Task: estimate the DFT-r2SCAN result for InPtTb [P6̄2m, #189].
Answer: interband ε_2 averaged over 800–2500 nm 23